DFT results

Task: estimate the r²SCAN+U result for orthorhombic BaLa2VO5 (space group Immm, orthorhombic).
Answer: avg. Bader vol. (Ba) 24.9 Å3, avg. Bader vol. (La) 18.6 Å3, avg. Bader vol. (V) 9.2 Å3 and avg. Bader vol. (O) 13.9 Å3

Task: estimate the r2SCAN result for Cu3Au2Zn2 (space group C2/m).
Answer: C_abs/V of a small sphere in water (400–700 nm) 27 μm²/μm³ and C_abs/V of a small sphere in water (700–1350 nm) 1.8 μm²/μm³

Task: estimate the r²SCAN+rVV10 result for monoclinic Bi2CrSe4 (space group C2/m, monoclinic).
Answer: magnetization 0.26 T and spin polarization P at the Fermi energy 100 %

Task: estimate the r²SCAN+rVV10 result for rhombohedral Ag2HfBr6 (space group R-3, rhombohedral).
Answer: principal EFG component Vzz at the Br site 14.2 ×10²¹ V/m², asymmetry parameter of the electric field gradient at Br 0.12, absolute value of the nuclear quadrupole coupling constant of bromine 106 MHz and highest NQR transition frequency for Br 53.3 MHz

Q: What does r2SCAN give for La3AuGa3Ge2 (space group P-62m)?
A: The 4s-projected electron count per Ga site in the occupied bands is 1.2, the gallium 4s band centre (filled states only, Fermi level at zero) is -6.24 eV, the 4p-projected electron count per Ga site in the occupied bands is 2.0, the gallium 4p band centre (filled states only, Fermi level at zero) is -3.07 eV, the 4s-projected electron count per Ge site in the occupied bands is 1.3 and the germanium 4s band centre (filled states only, Fermi level at zero) is -8.37 eV.

Q: What does r²SCAN+rVV10 give for rhombohedral CuZnTe2 (space group R3m, rhombohedral)?
A: The ωp is 3.86 eV, the square root of the mean-square Fermi velocity is 5.82 ×10⁵ m/s, the resistivity–mean free path product (ρλ) is 20.0 ×10⁻¹⁶ Ω m², the minimum plasma frequency is 3.57 eV, the ħω_p (max) is 4.00 eV and the ρλ product along the best axis is 18.4 ×10⁻¹⁶ Ω m².

Q: What does r2SCAN give for Sc3Mg7 (space group C2/m)?
A: The real dielectric function ε1(633 nm) is -7.8 and the imaginary permittivity ε″ at 633 nm is 19.

Task: estimate the r2SCAN result for orthorhombic SrSnO3 (space group C2221, orthorhombic).
Answer: n-type DOS effective mass 0.34 m₀, Nc at room temperature 4.9e+18 cm^-3, energy offset of the second conduction band from the first 1.44 eV, hole effective mass mp* 4.8 m₀, hole density-of-states effective mass 7.2 m₀ and 300 K effective density of valence-band states NV 4.9e+20 cm^-3